Calculated properties

Within HSE06, Ca18 Hf1 Mo4 O36 Os1 (P-3) is found to have a calculated Eg (with SOC) of 0.82 eV. Within r2SCAN, Na3 O6 Sb1 Sr2 (Fddd) is found to have a mean atomic volume of 14 Å^3/atom. Within r2SCAN, As4 Cs1 Ru4 Th1 (P4/mmm) is found to have a formation energy of -0.6 eV per atom. As2 Cs1 Na1 Si1 (C2/m) was studied in HSE06, where its calculated Eg^dir equals 1.94 eV and its calculated Eg (with SOC) equals 1.59 eV. Al1 Pt1 Si1 (F-43m) was studied in r2SCAN, where its bulk modulus B equals 166 GPa. Al6 As1 P5 (P31m) was studied in r²SCAN+rVV10, where its mean atomic volume equals 21 Å^3/atom. Hf3 N2 Sb1 (P6_3/mmc) was studied in r2SCAN, where its net spin moment equals 0.0 μB per atom. Mg3 Te4 Zn1 (P-43m) was studied in r²SCAN+rVV10, where its formation energy equals -0.9 eV per atom. Co2GaGe2 (P-3m1) (slab: large) was studied in r2SCAN (remark: +0.74 eV on another face), where its r²SCAN adsorption energy of CH3 equals 0.53 eV. Within r²SCAN+rVV10, Cs2 Sn1 Te3 (Cmce) is found to have a bulk modulus B of 16 GPa. Gd1 Ge38 Na1 S32 Se8 (P1) was studied in r2SCAN (remark: the magnetic order is undecided), where its maximum atomic magnetic moment μ_max equals 6.96 μB, its saturation magnetic polarisation Js equals 0.04 T and its energy by which FM order is favored over the best competing order equals 0.0 meV per magnetic atom. Be1 I4 Sr1(102) surface (P2_1/c) was studied in r²SCAN+rVV10, where its surface energy γ equals 0.2 J/m^2. Within HSE06, Ga1 In1 O6 Te1 (P4_2nm) is found to have a calculated energy band gap of 2.7 eV. H1 I1 Na2 (P4/nmm) was studied in HSE06, where its calculated energy band gap equals 5.0 eV. Ta15NbW16O87Te (Cm) was studied in HSE06, where its calculated Eg (with SOC) equals 2.04 eV. Within r2SCAN, Ba3 Pt1 S4 Se2 Zr1 (Cc) is found to have a mean atomic volume of 28 Å^3/atom. Within the study of adsorption in HSE06 (starting from r²SCAN's structures), Al1 Pt2 Ti1(11-20) surface (P6_3/mmc) is found to have a HSE06 ΔE_ads(Cl) of -1.91 eV. Within r2SCAN, Ga2 Li3 N3(11-20) surface (P3m1) is found to have a surface energy γ of 1.5 J/m^2. N4 Pr2 Ta1 Tb1 (C2/c) was studied in PBEsol, where its bulk modulus B equals 181 GPa. Within HSE06, Ge2 Hf1 Si1 (I-42d) is found to have a mean atomic volume of 18 Å^3/atom. As4 Be3 Ga4 Te4 Zn1 (P222_1) was studied in r2SCAN, where its static permittivity εs in the screened Coulomb potential of a point charge equals 11.3. C7 Hf2 Ta6 (P4_332) was studied in r2SCAN, where its formation energy equals -0.8 eV per atom. Cs11 Ge16 K1 Mg2 (P2_1) was studied in r2SCAN, where its shear modulus of elasticity equals 5 GPa and its modulus of elasticity in tension equals 14 GPa. Within HSE06, Cl1 O4 Te1 V1 (P2_1) is found to have a calculated energy band gap of 3.0 eV. Within r2SCAN, Ga1 Mg1 Rh2 (P4/mmm) is found to have a shear modulus of elasticity of 90 GPa and a modulus of elasticity in tension of 228 GPa. BaCN2 (I4/mcm) was studied in r²SCAN+rVV10, where its mean atomic volume equals 16 Å^3/atom. Within HSE06, S1 Se3 Sn4 (R3m) is found to have a net spin moment of 0.0 μB per atom. Au1 Cs2 F1(100) surface (Pnma) was studied in r²SCAN+rVV10, where its surface energy γ equals 0.2 J/m^2. Ag2 Ge1 Ra1 S4 (I-42m) was studied in HSE06, where its calculated energy band gap equals 1.7 eV. Within r2SCAN, As2 Mn6 Nb1 Ru1 (P4mm) (remark: the magnetic order is undecided) is found to have a maximum atomic magnetic moment μ_max of 3.87 μB, a saturation magnetic polarisation Js of 0.05 T, an absolute value of the spin polarization at EF of 12 % and an energy by which FM order is favored over the best competing order of -197 meV per magnetic atom. Cu1 Li13 N14 Zr7 (P3) was studied in r2SCAN, where its calculated energy band gap equals 1.9 eV. Within r²SCAN+rVV10, Nb4 S9 (P3m1) (remark: the magnetic order is undecided) is found to have a net spin moment of 0.0 μB per atom.